First-principles data

compound & system & method & remark & result \\
\hline
OSG network (SiCOH) of composition Si30C10O55H30 with a third as many CH3 groups as silicon atoms & one Kr atom & transition-state theory on rev-vdW-DF2 on r2SCAN+rVV10 geometries & not checked against measurements; the glass is a bond-switching model; uncertain by an order of magnitude or more; a real film may be far more permeable & log10 of the permeability coefficient in mol/(m·s·Pa) at infinite dilution and 25 °C, median over 5 simulation cells -26.4; log10 of the permeability coefficient in mol/(m·s·Pa) at infinite dilution and 200 °C, median over 5 simulation cells -21.8; log10 of the permeability coefficient in mol/(m·s·Pa) at infinite dilution and 400 °C, median over 5 simulation cells -19.4 \\
amorphous Si4O5N2 network & one Ar atom, diffusion bottleneck of a single cell, in an Si6N1O5 ring, centered 1.97 Å from the closest atom of the guest-free glass, closest contact d(Ar–O) = 2.54 Å & transition-state theory on r2SCAN+rVV10 & not checked against measurements; a learned potential made the glass; uncertain by an order of magnitude or more; a real film may be far more permeable & log_10 of the 25 °C dilute-gas permeability through that cell, expressed in mol s⁻¹ m⁻¹ Pa⁻¹ -50.7; log_10 of the 200 °C dilute-gas permeability through that cell, expressed in mol s⁻¹ m⁻¹ Pa⁻¹ -37.1; log_10 of the 400 °C dilute-gas permeability through that cell, expressed in mol s⁻¹ m⁻¹ Pa⁻¹ -30.2; log_10 of the 900 °C dilute-gas permeability through that cell, expressed in mol s⁻¹ m⁻¹ Pa⁻¹ -23.2 \\
low-density non-crystalline SiO2 & one HCl molecule, passing through a ring of 9 Si and 9 O at one periodic cell's bottleneck, centred 2.72 Å from the nearest atom of the undisturbed structure, closest contact 2.71 Å between H of the gas and O of the glass & transition-state theory on r2SCAN+rVV10 & not checked against measurements; the glass is a bond-switching model; the top is approximate, as no saddle converged; uncertain by an order of magnitude or more; a real film may be far more permeable & log_10 of the 200 °C dilute-gas permeability through that cell, expressed in mol s⁻¹ m⁻¹ Pa⁻¹ -13.5; log_10 of the 400 °C dilute-gas permeability through that cell, expressed in mol s⁻¹ m⁻¹ Pa⁻¹ -13.7; log_10 of the 900 °C dilute-gas permeability through that cell, expressed in mol s⁻¹ m⁻¹ Pa⁻¹ -13.8 \\
phosphorus-doped oxide (PSG) with 1 P per 8 Si (Si32P4O74 cell) & one HF molecule, diffusion bottleneck of a single cell, in an Si8P1O9 ring, centered 2.24 Å from the closest atom of the guest-free glass, closest contact d(H–O) = 1.51 Å & transition-state theory on r2SCAN+rVV10 & not checked against measurements; the glass is a bond-switching model; uncertain by an order of magnitude or more; a real film may be far more permeable & log_10 of the 200 °C dilute-gas permeability through that cell, expressed in mol s⁻¹ m⁻¹ Pa⁻¹ -15.9; log_10 of the 400 °C dilute-gas permeability through that cell, expressed in mol s⁻¹ m⁻¹ Pa⁻¹ -15.7; log_10 of the 900 °C dilute-gas permeability through that cell, expressed in mol s⁻¹ m⁻¹ Pa⁻¹ -15.4 \\
H-containing amorphous SiBCN (8 at.% H, simulated as Si28B24N54C8H10) & one HF molecule & transition-state theory on r2SCAN+rVV10 & not checked against measurements; the glass is a bond-switching model; may hold only below about 10^-2 Pa; for the intact gas, which may also react with the glass; may be too low, as a cell with no path isn't counted; uncertain by an order of magnitude or more; a real film may be far more permeable; in some cells the gas reacts beyond the saddle & log10 of the permeability coefficient in mol/(m·s·Pa) at infinite dilution and 25 °C, median over 3 simulation cells -13.2 \\
amorphous Si2N2O network & one He atom & transition-state theory on rev-vdW-DF2 on r2SCAN+rVV10 geometries & not checked against measurements; a learned potential made the glass; uncertain by an order of magnitude or more; a real film may be far more permeable & log10 of the permeability coefficient in mol/(m·s·Pa) at infinite dilution and 25 °C, median over 5 simulation cells -30.6; log10 of the permeability coefficient in mol/(m·s·Pa) at infinite dilution and 200 °C, median over 5 simulation cells -24.2; log10 of the permeability coefficient in mol/(m·s·Pa) at infinite dilution and 400 °C, median over 5 simulation cells -20.9; log10 of the permeability coefficient in mol/(m·s·Pa) at infinite dilution and 900 °C, median over 5 simulation cells -17.6 \\
a-SiCN:H with 39 at.% H (modeled as Si36N22C28H54) & one Xe atom, bottleneck in one cell, ring of 13 Si + 10 C + 3 N, center 1.63 Å from the closest atom of the pristine glass, closest contact d(Xe–H) = 2.60 Å & transition-state theory on r2SCAN+rVV10 & not checked against measurements; the glass is a bond-switching model; uncertain by an order of magnitude or more; a real film may be far more permeable & log_10 of the 25 °C dilute-gas permeability through that cell, expressed in mol s⁻¹ m⁻¹ Pa⁻¹ -39.5; log_10 of the 200 °C dilute-gas permeability through that cell, expressed in mol s⁻¹ m⁻¹ Pa⁻¹ -30.3; log_10 of the 400 °C dilute-gas permeability through that cell, expressed in mol s⁻¹ m⁻¹ Pa⁻¹ -25.5 \\
hydrogenated amorphous silicon carbonitride (SiCN:H) with 21% H (modelled as Si46N32C26H28) & one H2O molecule, at one cell's bottleneck, in a ring of 9 Si, 4 C and 5 N atoms, centred 1.42 Å from the nearest atom of the undisturbed glass, closest contact H to H 1.71 Å & transition-state theory on r2SCAN+rVV10 & not checked against measurements; the glass is a bond-switching model; for the intact gas, which may also react with the glass; uncertain by an order of magnitude or more; a real film may be far more permeable & log_10 of the 200 °C dilute-gas permeability through that cell, expressed in mol s⁻¹ m⁻¹ Pa⁻¹ -30.1; log_10 of the 400 °C dilute-gas permeability through that cell, expressed in mol s⁻¹ m⁻¹ Pa⁻¹ -25.7 \\
porous OSG low-k dielectric (SiCOH) with Si:CH3 = 3:2 (represented by Si27C18O45H54) & one Xe atom, diffusion bottleneck in a single cell, its center 2.98 Å from the closest atom of the guest-free glass, closest contact d(Xe–H) = 3.35 Å & transition-state theory on r2SCAN+rVV10 & not checked against measurements; the glass is a bond-switching model; uncertain by an order of magnitude or more; a real film may be far more permeable & log_10 of the 25 °C dilute-gas permeability through that cell, expressed in mol s⁻¹ m⁻¹ Pa⁻¹ -10.9; log_10 of the 200 °C dilute-gas permeability through that cell, expressed in mol s⁻¹ m⁻¹ Pa⁻¹ -11.8; log_10 of the 400 °C dilute-gas permeability through that cell, expressed in mol s⁻¹ m⁻¹ Pa⁻¹ -12.2 \\
hydrogenated amorphous silicon nitride (SiN:H) with 20% H (modelled as Si44N62H26) & one He atom, at one cell's bottleneck, in a ring of 9 Si and 9 N atoms, centred 1.5 Å from the nearest atom of the undisturbed glass, closest contact He to H 1.73 Å & transition-state theory on r2SCAN+rVV10 & not checked against measurements; the glass is a bond-switching model; uncertain by an order of magnitude or more; a real film may be far more permeable & log_10 of the 25 °C dilute-gas permeability through that cell, expressed in mol s⁻¹ m⁻¹ Pa⁻¹ -21.6; log_10 of the 200 °C dilute-gas permeability through that cell, expressed in mol s⁻¹ m⁻¹ Pa⁻¹ -18.5; log_10 of the 400 °C dilute-gas permeability through that cell, expressed in mol s⁻¹ m⁻¹ Pa⁻¹ -17.0 \\
organosilicate glass (SiCOH) with 25% of the bridging O atoms replaced by CH2 (Si32C16O48H32 supercell) & one Kr atom & transition-state theory on PBE0-D3(BJ) on r2SCAN+rVV10 geometries & not checked against measurements; the glass is a bond-switching model; uncertain by an order of magnitude or more; a real film may be far more permeable & log10 of the permeability coefficient in mol/(m·s·Pa) at infinite dilution and 200 °C, median over 5 simulation cells -24.0; log10 of the permeability coefficient in mol/(m·s·Pa) at infinite dilution and 400 °C, median over 5 simulation cells -21.1 \\
amorphous Si36O75H6 cell representing SiO2 with one OH per six silicon atoms & one Ne atom, passing through a ring of 12 Si and 12 O at one periodic cell's bottleneck, centred 2.45 Å from the nearest atom of the undisturbed structure, closest contact 2.58 Å between Ne of the gas and O of the glass & transition-state theory on r2SCAN+rVV10 & not checked against measurements; the glass is a bond-switching model; uncertain by an order of magnitude or more; a real film may be far more permeable & log_10 of the 25 °C dilute-gas permeability through that cell, expressed in mol s⁻¹ m⁻¹ Pa⁻¹ -14.2; log_10 of the 200 °C dilute-gas permeability through that cell, expressed in mol s⁻¹ m⁻¹ Pa⁻¹ -13.9; log_10 of the 400 °C dilute-gas permeability through that cell, expressed in mol s⁻¹ m⁻¹ Pa⁻¹ -13.8 \\
amorphous InGaZnO4 & one H2 molecule & transition-state theory on r2SCAN+rVV10 & not checked against measurements; a learned potential made the glass; for the intact gas, which may also react with the glass; uncertain by an order of magnitude or more; a real film may be far more permeable; in some cells a lower path may be missing, or the gas reacts beyond the saddle & log10 of the permeability coefficient in mol/(m·s·Pa) at infinite dilution and 25 °C, median over 5 simulation cells -45.0; log10 of the permeability coefficient in mol/(m·s·Pa) at infinite dilution and 200 °C, median over 5 simulation cells -33.4; log10 of the permeability coefficient in mol/(m·s·Pa) at infinite dilution and 400 °C, median over 5 simulation cells -27.6 \\
H-containing amorphous SiOCN (11 at.% H, simulated as Si40O40N18C10H14) & one HCl molecule, at one cell's bottleneck, in a ring of 9 Si, 2 C, 4 N and 3 O atoms, centred 1.8 Å from the nearest atom of the undisturbed glass, closest contact H to H 1.91 Å & transition-state theory on r2SCAN+rVV10 & not checked against measurements; the glass is a bond-switching model; may hold only below about 10^3 Pa; for the intact gas, which may also react with the glass; uncertain by an order of magnitude or more; a real film may be far more permeable & log_10 of the 25 °C dilute-gas permeability through that cell, expressed in mol s⁻¹ m⁻¹ Pa⁻¹ -34.4 \\
amorphous Nb2O5 network & one Ne atom & transition-state theory on r2SCAN on r2SCAN+rVV10 geometries & not checked against measurements; a learned potential made the glass; uncertain by an order of magnitude or more; a real film may be far more permeable; in some cells the top is approximate, as no saddle converged & log10 of the permeability coefficient in mol/(m·s·Pa) at infinite dilution and 25 °C, median over 5 simulation cells -30.1; log10 of the permeability coefficient in mol/(m·s·Pa) at infinite dilution and 200 °C, median over 5 simulation cells -24.0; log10 of the permeability coefficient in mol/(m·s·Pa) at infinite dilution and 400 °C, median over 5 simulation cells -20.9 \\
a-BN with sp² hybridization & one H2 molecule, passing through a ring of 7 B and 7 N at one periodic cell's bottleneck, centred 1.66 Å from the nearest atom of the undisturbed structure, closest contact 1.98 Å between H of the gas and N of the glass & transition-state theory on r2SCAN+rVV10 & not checked against measurements; the glass is a bond-switching model; bonds of the glass change; for the intact gas, which may also react with the glass; uncertain by an order of magnitude or more; a real film may be far more permeable & log_10 of the 25 °C dilute-gas permeability through that cell, expressed in mol s⁻¹ m⁻¹ Pa⁻¹ -38.1; log_10 of the 200 °C dilute-gas permeability through that cell, expressed in mol s⁻¹ m⁻¹ Pa⁻¹ -29.0; log_10 of the 400 °C dilute-gas permeability through that cell, expressed in mol s⁻¹ m⁻¹ Pa⁻¹ -24.3 \\